Al3Pd2Sm (P6/mmm, hexagonal) was studied in r2SCAN, where its mean atoms-in-molecules (AIM) basin volume for Sm equals 18.8 Å³, its mean atoms-in-molecules (AIM) basin volume for Pd equals 25.4 Å³ and its mean atoms-in-molecules (AIM) basin volume for Al equals 12.4 Å³. Al5Mn6Ti (Immm, orthorhombic) was studied in r2SCAN, where its mean atoms-in-molecules (AIM) basin volume for Ti equals 10.8 Å³, its mean atoms-in-molecules (AIM) basin volume for Mn equals 16.2 Å³ and its mean atoms-in-molecules (AIM) basin volume for Al equals 12.6 Å³. Ti6IrPt5 (C2/m) was studied in r2SCAN, where its mean atoms-in-molecules (AIM) basin volume for Ti equals 9.7 Å³, its mean atoms-in-molecules (AIM) basin volume for Ir equals 21.0 Å³ and its mean atoms-in-molecules (AIM) basin volume for Pt equals 20.9 Å³. Pt12Rh3V (P4/mmm, tetragonal) was studied in r2SCAN, where its mean atoms-in-molecules (AIM) basin volume for V equals 9.0 Å³, its mean atoms-in-molecules (AIM) basin volume for Rh equals 13.5 Å³ and its mean atoms-in-molecules (AIM) basin volume for Pt equals 15.7 Å³. Within r2SCAN, Ga2Ag3Ca (Cmmm, orthorhombic) is found to have a mean atoms-in-molecules (AIM) basin volume for Ca of 14.7 Å³, a mean atoms-in-molecules (AIM) basin volume for Ag of 21.3 Å³ and a mean atoms-in-molecules (AIM) basin volume for Ga of 19.2 Å³. Within r²SCAN+rVV10, HgCu2I3Br (Cm, monoclinic) is found to have a mean atoms-in-molecules (AIM) basin volume for Cu of 16.3 Å³, a mean atoms-in-molecules (AIM) basin volume for Hg of 27.4 Å³, a mean atoms-in-molecules (AIM) basin volume for I of 40.4 Å³ and a mean atoms-in-molecules (AIM) basin volume for Br of 33.8 Å³. Within r2SCAN, Ag2SrGeSe2S2 (C2, monoclinic) is found to have a mean atoms-in-molecules (AIM) basin volume for Ag of 21.5 Å³, a mean atoms-in-molecules (AIM) basin volume for Sr of 20.2 Å³, a mean atoms-in-molecules (AIM) basin volume for Ge of 13.6 Å³, a mean atoms-in-molecules (AIM) basin volume for Se of 30.7 Å³ and a mean atoms-in-molecules (AIM) basin volume for S of 27.6 Å³. Within r²SCAN+rVV10, LiOH (P4/nmm) is found to have a mean atoms-in-molecules (AIM) basin volume for Li of 3.0 Å³, a mean atoms-in-molecules (AIM) basin volume for O of 19.3 Å³ and a mean atoms-in-molecules (AIM) basin volume for H of 3.3 Å³. Be2KAsH2 (Cmcm, orthorhombic) was studied in r2SCAN, where its mean atoms-in-molecules (AIM) basin volume for K equals 22.2 Å³, its mean atoms-in-molecules (AIM) basin volume for Be equals 2.2 Å³, its mean atoms-in-molecules (AIM) basin volume for As equals 42.2 Å³ and its mean atoms-in-molecules (AIM) basin volume for H equals 13.0 Å³. NiPdAg (P4/nmm) was studied in r2SCAN, where its mean atoms-in-molecules (AIM) basin volume for Ni equals 10.8 Å³, its mean atoms-in-molecules (AIM) basin volume for Pd equals 15.8 Å³ and its mean atoms-in-molecules (AIM) basin volume for Ag equals 16.1 Å³. Ga5Ru6Sc (Cmmm, orthorhombic) was studied in r2SCAN, where its mean atoms-in-molecules (AIM) basin volume for Sc equals 9.1 Å³, its mean atoms-in-molecules (AIM) basin volume for Ru equals 16.8 Å³ and its mean atoms-in-molecules (AIM) basin volume for Ga equals 11.4 Å³. Zr6BBi2 (P-62m, hexagonal) was studied in r2SCAN, where its mean atoms-in-molecules (AIM) basin volume for Zr equals 18.5 Å³, its mean atoms-in-molecules (AIM) basin volume for B equals 17.7 Å³ and its mean atoms-in-molecules (AIM) basin volume for Bi equals 32.1 Å³.